| Compound | Space group | Case | Theory | Magnetic moment [μB per atom] |
|---|---|---|---|---|
| intermetallic Ni2Cu3Pt3Al2 | Pm, No. 6 | - | GGA-PBEsol | 0.07 |
| intermetallic ZrRuCo4 | F-43m, No. 216 | (001) plane strained biaxially by +1% | BEEF-vdW | 1.08 |
| rubidium silver chromium iodide Rb2AgCrI6 | P-3m1, No. 164 | antiferromagnetic order between adjacent (0001) planes | GGA-PBEsol | 0.00 |
| intermetallic MnCoZn2 | I4/mmm, No. 139 | at 3 GPa | r2SCAN meta-GGA | 1.24 |
| C3 Mn1 N3 Rb1 | Fm-3m, No. 225 | - | r2SCAN meta-GGA | 0.12 |
| intermetallic MnPt4Cu3 | Pmmm, No. 47 | - | HSE06 hybrid DFT | 0.59 |
| PbFCl-type GdOCl | - | -3% strain applied along the [001] axis | r2SCAN meta-GGA | 2.33 |
| intermetallic HfFe2Al | Fm-3m, No. 225 | +1% strain applied along the [110] axis | HISS | 0.25 |